Task: estimate the r²SCAN+rVV10 result for a T-phase (P42/nmc) Hf0.5Zr0.5O2 (112) film with 8 layers of metal ions and vacuum on both sides (indexing cell 3.6 × 3.6 × 5.2 Å, alternate-plane Hf/Zr order, substitution per face: 1 NH for O per 37 Å²) (remark: not checked against measurements; it may have no barrier to the lower form; sensitive to the arrangement of H; only metastable; the k-mesh can miss a band edge).
Answer: χ (bulk CBM, two-surface average) 1.78 eV

Task: estimate the TASK on r²SCAN+rVV10 geometries result for a shorted capacitor of tetragonal (P42/nmc) ZrO2 (100) between Ir(110) electrodes (8 cation planes thick, clamped to the polar phase's lattice, pseudocubic indices, fourfold axis in the plane along the polar phase's long axis, fcc Ir strained to fit the film, abrupt single-domain model) (remark: the same calculation in HSE06 missed its lab check).
Answer: conduction band offset from the electrode Fermi level, mean of both interfaces 2.23 eV and hole barrier height averaged over both interfaces 3.10 eV

Q: What does r²SCAN on r²SCAN+rVV10 geometries give for a (10-10) slab in vacuum with 6 cation layers cleaved from bulk wurtzite AlN (space group P6_3mc) (1 Sc (on Al) per 92 Å² 3×2 cell, clean faces, dopants in the first cation layer) (remark: the same calculation in r2SCAN+rVV10 missed its lab check)?
A: The E_seg, energy with the dopants at the segregated site minus that with them at the film center is -1.144 eV per Sc.

Task: estimate the rev-vdW-DF2 result for the reaction cyclo[CCHCHCHCH]* → CHCHCHCHC* on Si-terminated HfSi(210) (axes b < c < a) (remark: a much lower path may exist).
Answer: transition-state C–C bond length for the bond being broken 2.06 angstrom, TS imaginary mode frequency with a frozen slab (absolute value) 432 cm⁻¹, net adsorbate charge at the transition state from Bader analysis -1.96 e and E_ZPE(TS) − E_ZPE(IS) -0.13 eV

Q: What does DFT (r2SCAN) give for polar orthorhombic (Pca21) HfO2 with Al on 6.25% of the cation sites and Mo on 3.12% of the cation sites (σ = 0, one Hf29Al2MoO64 SQS supercell, coherent polarization reversal with polar/spacer layer exchange) (remark: the same calculation in r2SCAN+rVV10 missed its lab check; real films switch at far lower fields)?
A: The forward intrinsic coercive field (maximum-slope estimate from the switching path) is 11.2 MV/cm and the backward-switching intrinsic Ec, from the steepest gradient of the energy–polarization path is 14.2 MV/cm.

Task: estimate the DFT (r2SCAN) result for a Ga atom (bonded to 4 O; 3.90 Å from the defect) at interstitial H (charge -1; as H on metal; nearest metals In at 1.8 Å, Ga at 1.9 Å, Ga at 2.3 Å, In at 2.6 Å and Ga at 3.7 Å) in amorphous mixed oxide of indium, gallium and zinc in the atomic proportions 3:2:1 (remark: such values missed their lab check; a learned potential made the glass; usually not the lowest form at this charge; includes a lasting rearrangement of the glass).
Answer: ⁷¹Ga quadrupolar coupling constant C_Q 15.7 MHz and electric field gradient asymmetry parameter 0.42

Q: What does hybrid DFT (HSE06) give for F incorporated on the O sublattice next to a H interstitial defect (F_O–H_i) in magnesia (charge +1, spin 1/2, about C3v symmetry, nucleus: Mg with 1 H at 2.00 Å and 6 O at 2.08 to 2.16 Å, 2.0 Å from the atom with the most spin) (remark: this charge is never the stable one; the isotropic part lacks core polarization)?
A: The isotropic hyperfine constant a(²⁵Mg) is 3.46 MHz and the axial component b of the ²⁵Mg hyperfine tensor (A∥ = A_iso + 2b) is -0.22 MHz.

Q: What does RPBE//rev-vdW-DF2 give for the surface dissociation step CCHCHCHC* + * → CCHCHCC* + H* on Al/Ru-terminated RuAl(110) (remark: not checked against measurements)?
A: The ΔE_rxn (species adsorbed separately) is 0.56 eV.

Task: estimate the rev-vdW-DF2//r²SCAN+rVV10 result for a neutral Sn atom on Ge's site in clean Ge(111)-2×2 with adatoms (1.66 nm² cell) (remark: r2SCAN+rVV10 missed its lab check).
Answer: E_seg(L6→adatom), negative for favourable segregation -0.65 eV, segregation energy from the sixth atomic layer to the top atomic layer (a site that bears an adatom), negative if favourable -0.30 eV, E_seg (layer 6 → layer 1, threefold site), negative if favorable -0.28 eV, E_seg (layer 6 → layer 2), negative if favorable -0.25 eV and ΔE_seg from layer 6 to layer 3, negative when the atom prefers layer 3 -0.10 eV

Task: estimate the r²SCAN with semicore states result for a Ga atom (bonded to 5 O at 1.78 to 2.31 Å) in amorphous Ga2O3 (defect-free, quenched sample 5) (remark: such values missed their lab check; a learned potential made the glass).
Answer: ⁷¹Ga quadrupolar coupling constant C_Q -30.6 MHz

Q: What does r²SCAN+rVV10 give for β-Si3N4(0001) bearing 6.0 OH and 6.0 NH per nm², following the adsorption of 2.7 HF per nm² (1.50 nm² surface cell) (remark: a rebuilt layer, which a real surface needn't reach; the starting surface has a lower form)?
A: The mean QTAIM (Bader) atomic charge in the starting surface, surface N subsequently bonded to 1 added H is -2.40 e, the q_N from Bader analysis, averaged over surface N with 1 bonded added H, after modification is -1.98 e, the avg. N-Si back bond length, surface before modification, intact bonds, surface N with 1 added H is 1.716 angstrom and the average length of the unbroken N–Si back bonds after surface modification, for surface N atoms with 1 added H attached is 1.718 angstrom.

Q: What does LAK on r²SCAN geometries give for wurtzite CdS (P6₃mc) in which 2.78% of the S sites hold I, a dopant density of 5.5×10²⁰ cm⁻³ (neutral dopants in a periodic supercell, lattice constants fixed at the undoped r2SCAN+rVV10 values, without SOC) (remark: the same calculation in HSE06 missed its lab check)?
A: The theoretical change in the gap between the host-like VBM and CBM on doping is 0.011 eV.

Task: estimate the rev-vdW-DF2 result for the band of the antisymmetric N-C stretch of CH3 bonded to N (mixed with the rock of CH3 bonded to N; the 3rd highest in wavenumber of 3 such; one mode per cell) at the reacting site after the step Hf-O-H* + SiH(NMe2)3 → Hf-O-SiH(NMe2)2* + HNMe2 (earlier: HfCl4 binds at O-H and loses Cl as HCl, then H2O replaces the grafted group's Cl with OH, releasing HCl (three times)) on α-cristobalite SiO2(101) slab bearing 4.9 single silanols (≡Si-OH) per square nanometer of surface (cell area 1.6 nm²) (remark: the product may have lower forms).
Answer: mean bond length ⟨r⟩ of the stretching bonds 1.479 angstrom

Task: estimate the DFT (PBEsol) result for randomly placed Cr atoms on Mo sites in Mo in Im-3m (25.0 per 100 lattice sites, begun with parallel moments) (remark: from only two cells).
Answer: minimum interatomic distance r_min for Cr-Cr pairs 2.49 angstrom, minimum interatomic distance r_min for Cr-Mo pairs 2.53 angstrom and minimum interatomic distance r_min for Mo-Mo pairs 2.57 angstrom

Q: What does r²SCAN molecular dynamics give for a recoiling Ga atom in InGaAs2 (CuAu-ordered zinc blende structure, bonded to 4 As, 144-atom cell at 0 K, kicked about 3° off [-1-1-1], 68° from pointing at a bonded neighbour, on a line that passes 2.2 Å from the In atom 3.5 Å ahead, one trajectory after a recoil of 7.57 eV)?
A: The final number of arsenic vacancies (V_As) is 0.00, the final number of gallium vacancies (V_Ga) is 1, the final number of indium vacancies (V_In) is 0.00, the residual misplaced atom count (interstitial, shifted or anti-site) is 1, the number of atoms relocated to another lattice site of their own species is 0.00 and the distance between the initial and final positions of the primary knock-on atom (PKA) is 5.0 angstrom.

Q: What does hybrid DFT (HSE06) give for Ge on Al's site next to Si on Al's site in wurtzite AlN in P63mc (charge -1, spin 1/2, about Cs symmetry, nucleus: N with 4 Al at 1.87 to 1.91 Å, 3.39 Å from the atom with the most spin, mean of 2 alike) (remark: this charge is never the stable one)?
A: The smallest-magnitude principal value of the ¹⁴N hyperfine tensor is 9.01 MHz, the principal component of A(¹⁴N) with the second-largest magnitude is 9.06 MHz, the ¹⁴N HFC tensor principal value of greatest magnitude is 12.2 MHz and the core polarisation term of the ¹⁴N isotropic HFCC is -0.73 MHz.

Task: estimate the optB88-vdW//rev-vdW-DF2 result for SiH2Cl2* → SiH2Cl* + Cl* on Co/Si-terminated CoSi(100) with 2.6 acac per nm² (1.56 nm² cell, acac: acetylacetonate) (remark: the same calculation in rev-vdW-DF2 missed its lab check on clean surfaces' barriers; it may split as it lands; the barrier may be too low, as DFT didn't follow the whole path).
Answer: barrier height from the adsorbed reactant to the transition state 1.11 eV

Q: What does RPBE//r²SCAN+rVV10 give for the etch step *Zr + *OH + HF(g) + NH3(g) → *Zr-F + H2O(g) + NH3(g) (HF turning OH into H2O, with NH3 as the proton's relay) on hydroxylated monoclinic ZrO2(001) with 7.5 bridging OH per nm² (1.07 nm² surface cell) (remark: not checked against measurements; a higher saddle may lie on the way; a lower path may exist; the saddle covers only a later part of the step; the saddle covers only part of the step)?
A: The backward barrier from the surface-bound products is 0.08 eV.

Q: What does PW6B95-D3(BJ)//ωB97X-D3(BJ) give for an intermediate of the gas-phase ligand exchange Pt(acac)2 + SiH(CH3)3 → PtH(acac) + Si(CH3)3(OC(CH3)(CHC(CH3)(O))) (singlet, whose only reacting bonds are the old Pt-O and the new Pt-H; acac: acetylacetonate) (remark: not checked against measurements)?
A: The relative enthalpy at 298 K (vs. separated reactants) is -37.1 kJ mol⁻¹.

Q: What does HSE06 on r²SCAN+rVV10 geometries give for monoclinic (P21/c) HfO2 with Al on 6.25% of the cation sites and W on 3.12% of the cation sites (stress-free, one quasi-random Hf29Al2WO64 cell) (remark: not checked against measurements)?
A: The theoretical electronic band gap (counting any defect levels) is 3.8 eV.

Q: What does PBEsol on rescaled r²SCAN geometries give for one carbon atom introduced into the amorphous Ta50C25N25 structure (averaged over supercells, no ZPE correction) (remark: not checked against measurements; a most stable site has a host atom moved to another place, and a lower one may have been missed; one hop may have a higher saddle; exchange with the host's own atoms wasn't searched, and may be easier; for H in metallic glasses such barriers are mostly above the measured ones; a learned potential made the glass)?
A: The diffusivity activation energy (Ea) is 3.10 eV.

Task: estimate the B2GP-PLYP-D3(BJ)//ωB97X-D3(BJ) result for the gas-phase ion-pair formation e⁻ + W(NtBu)(NMe2)2 → W(NtBu)(NMe2)⁻ + NMe2⁺ (rearranged) + e⁻ (remark: not checked against measurements; a ground state's spin is unsure).
Answer: Eth (thermochemical, 0 K) 9.03 eV

Q: What does r²SCAN+rVV10 give for the etch step (*NH)(*O)Si(OH)2 + H2O(g) + H2O(g) → (*NH)Si(OH)3 + *OH + H2O(g) (H2O breaking the Si-O back bond, with a second H2O as the proton's relay; once the site has reacted with 1 H2O) on amorphous Si2N2O with 1.7 NH2, 3.4 OH and 3.4 NH per nm² (at the Si that starts bonded to O at 1.62, O at 1.63, O at 1.66 and N at 1.71 Å, whose 1.66 Å bond breaks, 1.18 nm² cell) (remark: its edge-sharing tetrahedra may be unusually reactive; one patch of a glass that a learned potential made; one site of one small amorphous model; the surface is metastable, as it has a lower form)?
A: The interatomic distance between the newly bonded Si and O atoms in the product is 1.72 angstrom and the interatomic distance between the newly bonded O and H atoms in the product is 1.00 angstrom.

Q: What does DFT (r2SCAN) give for an O atom (bonded to 1 In and 3 Zn; 2.70 Å from the defect) at interstitial H (charge +1; as a hydroxyl; nearest metals Zn at 2.2 Å, Zn at 2.4 Å, Zn at 2.4 Å, Zn at 2.7 Å and In at 2.7 Å) in amorphous In-Zn oxide (In:Zn = 1:5) (remark: such values missed their lab check; a learned potential made the glass; includes a lasting rearrangement of the glass)?
A: The oxygen-17 quadrupolar coupling C_Q is -3.11 MHz and the electric field gradient asymmetry parameter is 0.33.

Task: estimate the rev-vdW-DF2 result for a 4 ML WS2 film with layer sequence (AbA)(CaC)(BcB)(CbC) (stacking listed bottom to top, anions in uppercase) (remark: not checked against measurements; this method probably binds layers somewhat too strongly).
Answer: Eb per interface 22.61 meV Å⁻²

Q: What does transition-state theory on RPBE with r²SCAN+rVV10's prefactor give for one Rh adatom at the triangular-microfaceted B step of the Ag(111) surface (remark: the same calculation in r2SCAN+rVV10 missed its lab check on barriers; the adatom is metastable, as it's lower once it enters or rearranges the surface; only a scale, as the barrier is under 3 kT)?
A: The terrace hopping rate per path at 25 °C is 1.6e+11 s⁻¹, the terrace hopping rate per path at 100 °C is 2.7e+11 s⁻¹, the terrace hopping rate per path at 250 °C is 4.8e+11 s⁻¹ and the terrace hopping rate per path at 400 °C is 6.6e+11 s⁻¹.

Q: What does r²SCAN+rVV10 give for polar orthorhombic (Pca21) ZrO2 with La on 12.5% of the cation sites and Mo on 6.25% of the cation sites (fully relaxed, one Zr26La4Mo2O64 SQS, uniform switching through the tetragonal P4_2/nmc structure) (remark: this method missed its lab check; the path passes a structure below both polar states; probably an upper bound; the tetragonal structure is distorted; real films switch at far lower fields)?
A: The forward intrinsic coercive field (maximum-slope estimate from the switching path) is 5.9 MV/cm and the backward-switching intrinsic Ec, from the steepest gradient of the energy–polarization path is 12.2 MV/cm.

Task: estimate the transition-state theory with Eckart tunneling on PBE0-D3(BJ)//ωB97X-D3(BJ) result for the gas-phase reaction VOCl3 + (CH3)3CNH2 → VO((CH3)3CNH)Cl2 + HCl (remark: the same calculation in ωB97M-V missed its lab check on rates).
Answer: log10 rate constant (cm3 molecule-1 s-1, 100 °C, high-P limit) -19.9, log10 rate constant (cm3 molecule-1 s-1, 200 °C, high-P limit) -19.0, log10 rate constant (cm3 molecule-1 s-1, 300 °C, high-P limit) -18.3 and log10 rate constant (cm3 molecule-1 s-1, 400 °C, high-P limit) -17.8

Q: What does PBEsol ΔSCF on r²SCAN+rVV10 geometries give for an F atom (in F5W; bonded to W; accepting an H bond from O; one of 4 alike) of the adsorbed product of the step O-H* + WF6 → O-WF5* + HF on hydroxylated rutile SnO2(110), with 4.7 terminal OH and 4.7 bridging OH per nm² (coverage 0.78 per nm²) (remark: its lab check passed, but had no case like this; the product may have lower forms)?
A: The binding energy Eb of the fluorine 1s level with respect to the vacuum level of the surface without adsorbates (calibrated to one measured line) is 690.88 eV.

Q: What does PBEsol at r²SCAN's lattice give for Si incorporated on the Ga sublattice next to Si incorporated on the Ga sublattice (Si_Ga–Si_Ga) in gallium(III) phosphide (charge state 0, Cs symmetry) (remark: the structure may be metastable in r2SCAN)?
A: The average distance of 3 P neighbors from the defect's Si having the shorter nearest-P distance, 64-site supercell with one k-point is 2.270 angstrom and the mean distance from Si to 3 P neighbours for the defect's Si with the longer distance to its nearest P, 64-site cell, one k-point is 2.283 angstrom.

Q: What does hybrid DFT (HSE06) give for the P_Si defect near the polar-face SiO2/4H-SiC interface (2.3 Å into the amorphous SiO2 from interface 2, the C face, (000-1), of 4H-SiC against SiO2, at a site bonded to 1 C + 3 O, Fermi level at the VBM of 4H-SiC, against black P and Si) (remark: one site in one model; its depth differs with its charge; not checked against measurements)?
A: The formation energy for a defect charge of +1 is 0.27 eV.

Task: estimate the r²SCAN+rVV10 result for Si2Cl6 on the hydroxylated (111) surface of cubic bixbyite In2O3, 3.4 bridging OH nm⁻² (adsorbed without dissociation, 0.56/nm²) (remark: at best metastable, as a reacted form is lower in r2SCAN+rVV10; a bond of the surface opens).
Answer: E_def(surface) 1.95 eV, adsorbate deformation energy 3.51 eV, E_int between the deformed adsorbate and surface -7.43 eV and nonlocal correlation contribution to the adsorption energy (dispersion) -0.64 eV